Calculated properties

| Crystal | Symmetry | Case | Method | Remark | Result |
|---|---|---|---|---|---|
| cubic Hf3N4 | I-43d | +2.4% uniaxial strain along [111], other dimensions held | GLLB-SC | - | electron effective mass m* 0.46 m₀ |
| MnGaAl2 | I4/mmm | - | DFT-LDA | without LO-TO splitting | highest Γ-point phonon frequency 402 1/cm |
| Hf3RuRh2 | P4/mmm, #123 | at a pressure of 12 GPa | PET-OMat-S (machine-learned potential) | - | volume per atom 16.3 Å3/atom |
| BaAg2HfSe4 | I222, #23 | - | PET-OMAD-S (machine-learned potential) | without LO-TO splitting | highest Γ-point phonon frequency 229 1/cm |
| PbCd2SeTe2 | Cm, #8 | - | WC | - | reciprocal of the direction-averaged inverse hole effective mass 0.642 m₀ |
| Ru3GaC | Pm-3m | - | PBEsol+DMFT | - | largest paramagnetic-state d-shell local moment at long times 0.206 μB; largest instantaneous d-shell magnetic moment 1.553 μB; quasi-particle mass in units of the bare band mass 1.305 |
| Ba2YZrO6 | C2/m, #12 | at a pressure of 5 GPa | r2SCAN meta-GGA | - | volume per atom 15.3 Å3/atom |
| Sc6Zn6In2Sn | C2/m, #12 | - | SevenNet-l3i5 (machine-learned potential) | - | E_f -0.45 eV atom⁻¹ |